Q: What does DFT-r2SCAN give for CaMg3O4 (Pmmm)?
A: The highest LO frequency of the IR-active modes is 701 cm^-1.